Crystal & Symmetry & System & Method & Remark & WF [eV] & lab value \\
\hline
Mg2HfGa5 & I4/mmm & (100) surface, 10.0 Å film & r2SCAN+SOC & - & 4.0 & - \\
Pd6Au2Ag & C2/m & (001) surface, 7.9 Å film & r2SCAN+SOC & - & 4.7 & - \\
AgInBi & Immm & (001) facet, 11.7 Å thick film & HSE06 & - & 4.2 & - \\
SrPt2ZnGe & I-4m2 & (100) surface, 10.8 Å film & PBEsol & - & 3.9 & - \\
ScHfCo$_{2}$ & P4/mmm & (110) facet, 8.8 Å thick film & HISS & - & 4.4 & - \\
Zr4CuGa & P4/mcc & (101) surface, 6.1 Å film & r2SCAN & - & 3.6 & - \\
VMo & P4/nmm & (001) facet, 12.2 Å thick film & r2SCAN+D3(BJ)+SOC & - & 4.0 & - \\
MgHfNi$_{2}$Bi$_{2}$ & I$\bar{4}$2d & (110) facet, 8.7 Å thick film & MS1 & doubtful & 3.9 & - \\
HfSi$_{2}$ & - & slab cut parallel to the (0001) plane, thickness ≈ 11 Å, Zr substituted for the outermost Hf & HSEsol & - & 3.4 & - \\
FePd2Cu & I4/mmm & (100) surface, 7.8 Å film & r2SCAN & - & 4.5 & - \\
La$_{2}$Pd$_{6}$B & R$\bar{3}$m & (0001) facet, 10.3 Å thick film & PBEsol & doubtful & 4.0 & - \\
TiNbSb & I4mm & (100) surface, 8.8 Å film & r2SCAN & - & 3.7 & - \\
PtNiCu$_{3}$ & Imm2 & (110) facet, 8.4 Å thick film & LDA & - & 5.4 & - \\
YScRuAg & P4mm & (110) surface, 9.3 Å film & HSE06 & - & 3.6 & - \\
Sc$_{7}$Rh$_{2}$Se$_{2}$ & - & slab cut parallel to the (010) plane, thickness: approx. 14 Å, indexing: ordered cell & PBEsol & - & 3.9 & - \\
Nb$_{3}$B$_{4}$ & Immm & (010) facet, 6.6 Å thick film & PBEsol & - & 4.4 & Nb3B4 (Immm): work function = 3.88 eV (extrapolated to 0 K from linear high-temperature dependence) \\